PET-OMat-S (machine-learned potential) gives Mg2SeS [P-4m2, #115] a polycrystalline shear modulus in the Voigt-Reuss-Hill approximation of 17.03 GPa, an E_Hill of 45.83 GPa, a ΔE_mix vs. F-43m MgSe and F-43m MgS of 8.057 meV atom⁻¹, a VRH Poisson's ratio of 0.345, a longitudinal acoustic velocity (polycrystalline average) of 5.214 km/s and a transverse wave speed cT in a polycrystalline solid of 2.533 km/s.
r2SCAN+rVV10 predicts that a Sc4Ge2O(100) slab [I4/mmm, #139] (4.1 Å film) has a DOS within ~0.2 eV of EF of 1.406 states/eV per atom.
hybrid DFT (HSE06) gives a neutral P vacancy in In6P2As3Sb [P2/m, #10] (24-atom cell) a DOS within ~0.4 eV of EF of 0.276 states/eV per atom.
DFT (PBEsol) gives a neutral Na vacancy in NaAgIn2Te4 [I-4, #82] (32-atom cell) a calculated largest energy gap near the Fermi level of 0.594 eV and a calculated E_gap (HOMO-LUMO) of 0.000 eV.